With GGA-PBEsol, we obtain for W-site Sr in huanzalaite (magnesium tungsten oxide) (1/8 substitution) (remark: doubtful: two programs disagree under PBEsol) a substitution energy of 8.96 eV.

With optB88-vdW, we obtain for Al1 C1 Mo1 Ti1 (space group P6$_3$mc, No. 186) a density of states within about 0.4 eV of the Fermi level of 0.442 states/eV per atom.